Computed values

At the LDA level, a 2D form of SnCuO$_2$ (P4mm) (2 layers) (remark: doubtful: it includes the strain energy of another functional's geometry) shows a cleavage energy E$_{cl}$ of 0.18 J m⁻².
At the PBE level, a (001)-oriented film of SrTe (about 13 Å thick, with Sn for the outermost Sr) shows a theoretical minimum direct band gap of 0.790 eV.
At the PET-MAD-S 1.6 (machine-learned potential) level, a (110)-oriented surface of Ba$_2$AgSb (Fm-3m) (14.8 Å film) shows a surface energy of 0.50 J m⁻².
At the PBE level, the neutral point defect $\mathrm{N_{i}}$ in willemite-II Si$_3$N$_4$ (28-atom cell) shows a net magnetic moment of the simulation cell (spin only) of 1 Bohr magnetons and a largest on-site spin moment of 0.388 Bohr magnetons.
At the PBE level, the neutral point defect $\mathrm{V_{Se}}$ (next to 4 Zn) in CdZn$_5$S$_4$Se$_2$ (P3m1) (36-atom cell, from the pure elements) shows an energy of formation of 3.35 eV.
According to PBEsol, PbSnO$_3$ (R3c) has a ΔH$_f$ of -1.47 eV/atom.
At the PBE+D3(BJ) level, the neutral point defect $\mathrm{V_{In}}$ in InTe (P6$_3$/mmc) (32-atom cell) (remark: doubtful: the moment doesn't fit the electron count, so bands are partly filled on this k-mesh) shows a net magnetic moment of the simulation cell (spin only) of 0.549 Bohr magnetons and a largest on-site spin moment of 0.035 Bohr magnetons.
According to LDA (VWN), a 2D form of La$_2$TeI$_2$ (R-3m) (2 layers) has an electronic density of states near the Fermi level (within about 0.2 eV) of 0.514 states/eV per atom.
At the PBE level, a 2D form of 1T-PtSe$_2$ (4 layers) (remark: doubtful) shows a work function of 4.66 eV.
At the PET-MAD-S 1.6 (machine-learned potential) level, a 2D form of HfNb$_3$S$_8$ (remark: doubtful: the cell and its end members may not have kept one structure) shows an alloy formation energy referenced to the corresponding HfS$_2$ and NbS$_2$ sheets of 10.68 meV/atom.
According to PBEsol, MoPt$_2$ (Immm) has an electronic density of states near the Fermi level (within about 0.4 eV) of 0.586 states/eV per atom.
When Si (P63/mmc) is measured, a = 3.8, c = 6.28 Å (Si(IV), hexagonal hP4, 293 K, metastable phase). When Si (phase not stated) is measured, the density is 2.33 g/cm³ (77 K). At the PBE level, hexagonal diamond Si (P6$_3$/mmc) shows a unit cell dimension a of 3.856 angstrom, a c-axis lattice parameter of 6.371 angstrom, a density ρ of 2.275 g/cc, a mean nearest-neighbour (NN) spacing of 2.366 angstrom and an average distance between Si and its 4 nearest neighbours of 2.370 angstrom.